## LiZnCl3 (Cmc21, #36), 2D slab, N = 2 layers
rVV10 results
electron effective mass m*: 0.45 m_0